First-principles data

DFT-r2SCAN run on PdIrFe₂ (#47) finished: field gradient Vzz (Ir) = 6.95 ×10²¹ V/m², field gradient's asymmetry (Ir) = 0.97, quadrupole coupling size (Ir) = 137 MHz, highest NQR line (Ir) = 78.6 MHz
HSE06+SOC run on anti-Ruddlesden-Popper Ca4Sb2O (I4/mmm) finished: undoped conductivity over relaxation time (600 K) = 7e-06 ×10¹⁸ per Ω m s
r²SCAN+SOC run on Al₃FeSc₃Si₂ (#189) finished: orbital moments (spins along c, Sc) = -0.004 μB, orbital moments (spins along c, Fe) = 0.059 μB, orbital moments (spins along a, Fe) = 0.044 μB
r²SCAN+rVV10 run on TaSe5 (Cmcm) finished: daylight through a 10 nm film = 50 %
DFT-r2SCAN run on Pt₅Co₃ (#65) finished: states at the Fermi level per eV per atom of its element (Co 3d) = 0.71, states at the Fermi level per eV per atom of its element (Pt 5d) = 0.43
DFT-r2SCAN run on Sr2IrAuAl4 (Amm2) finished: field gradient Vzz (Ir) = 22.2 ×10²¹ V/m², field gradient's asymmetry (Ir) = 0.04, quadrupole coupling size (Ir) = 437 MHz, highest NQR line (Ir) = 219 MHz, field gradient Vzz (Au) = 15.8 ×10²¹ V/m², field gradient's asymmetry (Au) = 0.52
r²SCAN with HSE06 band edges run on defect chalcopyrite ZnGa2Se4 (I-4), interstitial Ga, in the growth that favours it most (remark: further charges may be stable) finished: formation energy with Fermi level in mid gap = 1.43 eV
r²SCAN with HSE06 band edges run on indium trifluoride (#167), Cuᵢ (remark: further charges may be stable) finished: transition level above valence band (+3/+2) = 0.88 eV
DD-RSH-CAM run on AlMg₂AgSe₄ (#121), Cr(Mg) finished: transition level above valence band (+1/0) = 0.40 eV, transition level below conduction band (0/-1) = 0.45 eV
DFT-r2SCAN run on Cu₂Pt₂Zr (#12) finished: field gradient Vzz (Pt) = -10.3 ×10²¹ V/m², field gradient's asymmetry (Pt) = 0.42
DFT-r2SCAN run on Mn₂NbTa (#123) finished: energy above hull = 33 meV/atom
DFT-r2SCAN run on IrRh₄Mg₅ (#123), 193Ir Mössbauer spectroscopy finished: quadrupole splitting (Ir) = 0.12 mm/s, field gradient Vzz (Ir) = 0.76 ×10²¹ V/m², field gradient's asymmetry (Ir) = 0.00